Formula; Symmetry; System; Method; Remark; Substitution energy [eV]
rhombohedral LaGaO3; R-3c; Cd substituting for Ga, 1 in 6; PET-OMat-S+D3(BJ) (machine-learned potential); -; 4.1
InSiTe3; P-31m, #162; boron-for-silicon substitution (B_Si), sublattice concentration 1/6; rVV10; doubtful; 0.9
Ru2Al3; I4/mmm, #139; sodium-for-ruthenium substitution (Na_Ru), sublattice concentration 1/10; mBEEF; doubtful: it includes the strain energy of another functional's geometry; 4.0
V7Al; R-3m; Zn substituting for Al, 1 in 4; LDA; doubtful: it includes the strain energy of another functional's geometry; 0.5
MoIrO6; P4/mnc, #128; osmium-for-iridium substitution (Os_Ir), sublattice concentration 1/4; PBEsol; doubtful; -2.4
SrB4O7; Pmn21, #31; hydrogen-for-oxygen substitution (H_O) (site 3 of 4), sublattice concentration 1/28; PBEsol; doubtful: the cell isn't fully relaxed; 7.1
YZrN2; R-3m; Ti substituting for Zr, 1 in 7; WC; doubtful: it includes the strain energy of another functional's geometry; 0.7
cubic MgO2; -; lead-for-magnesium substitution (Pb_Mg), sublattice concentration 1/16; PBEsol; -; 4.9
Ga7N2P3As2; P1, #1; carbon-for-nitrogen substitution (C_N) (site 2 of 2), sublattice concentration 1/4; SevenNet-0 (machine-learned potential); -; 1.3
TaNb2VN4; Pmm2, #25; hafnium-for-tantalum substitution (Hf_Ta), sublattice concentration 1/4; PET-MAD-S 1.6 (machine-learned potential); -; -0.6
Pt7Cu2; P-31m, #162; silver-for-copper substitution (Ag_Cu), sublattice concentration 1/6; PBEsol; -; 0.5
Sn3Ge4Se2Te5; Cm, #8; aluminum-for-tin substitution (Al_Sn) (site 2 of 3), sublattice concentration 1/9; HSE06; doubtful: it includes the strain energy of another functional's geometry; 0.2
ordered W0.75Mo0.25Se2; P-6m2, #187; antimony-for-selenium substitution (Sb_Se) (site 4 of 4), sublattice concentration 1/24; rev-vdW-DF2; -; 2.2
Ta4ZnGaC2; P-6m2, #187; germanium-for-gallium substitution (Ge_Ga), sublattice concentration 1/4; PET-OMAD-S (machine-learned potential); -; 0.1
Cu2SnTe3; Cm, #8; bismuth-for-copper substitution (Bi_Cu), sublattice concentration 1/10; PBEsol; -; 1.4
VN; I41md, #109; manganese-for-vanadium substitution (Mn_V), sublattice concentration 1/18; r2SCAN-L; doubtful: it includes the strain energy of another functional's geometry; 2.2
Pb5S3Se2; C2/m; N substituting for S (site 1 of 2), 1 in 9; HSE06; -; 4.3
InS; Pnnm, #58; rhodium-for-sulfur substitution (Rh_S), sublattice concentration 1/16; r2SCAN+rVV10+SOC; -; 2.9
Al2NP; Pmc21, #26; oxygen-for-nitrogen substitution (O_N), sublattice concentration 1/16; PBEsol; -; -1.3
ordered Mg0.125Cd0.875Te; I-42m, #121; vanadium-for-cadmium substitution (site 3 of 3), sublattice concentration 1/14; PET-OMat-S (machine-learned potential); -; 1.5
MgAl2O4; Cmcm, #63; selenium-for-aluminum substitution (Se_Al), sublattice concentration 1/12; PBEsol; -; 9.1
Au2AgIn2Sn; P-4m2, #115; zinc-for-gold substitution (Zn_Au), sublattice concentration 1/8; PBEsol; -; 0.6
Tl3SCl; C2/m, #12; calcium-for-thallium substitution (Ca_Tl) (next to 3 S), sublattice concentration 1/18; HSE06; doubtful: it includes the strain energy of another functional's geometry; -1.8
Si5C7; Pm, #6; aluminum-for-silicon substitution (Al_Si) (site 5 of 5), sublattice concentration 1/20; HSE06; doubtful: it includes the strain energy of another functional's geometry; 1.6
Cd2HgS3; P1; Bi substituting for Cd (site 2 of 3), 1 in 12; PET-OMat-S (machine-learned potential); -; 1.3
Cu2Al2S3Se; C2; Mn substituting for Cu, 1 in 8; HSE06; doubtful: the cell isn't fully relaxed; 0.9
Sn2SiGe3; P1, #1; phosphorus-for-germanium substitution (P_Ge) (site 3 of 6), sublattice concentration 1/12; LDA; doubtful: it includes the strain energy of another functional's geometry; 0.1
BaNCOI; Pnma, #62; phosphorus-for-carbon substitution (P_C), sublattice concentration 1/8; r2SCAN; -; 1.2
β-B3Si; -; bromine-for-boron substitution (Br_B) (site 4 of 4), sublattice concentration 1/48; PET-OMat-S (machine-learned potential); -; 6.5
Ag4BiSb; F-43m, #216; silicon-for-bismuth substitution (Si_Bi), sublattice concentration 1/4; r2SCAN; doubtful; 0.8
alpha-SnO; P4/nmm; Y substituting for Sn, 1 in 16; r2SCAN; doubtful: it includes the strain energy of another functional's geometry; -3.4
KTlTe5; Cm, #8; mercury-for-thallium substitution (Hg_Tl), sublattice concentration 1/4; BEEF-vdW; -; 1.3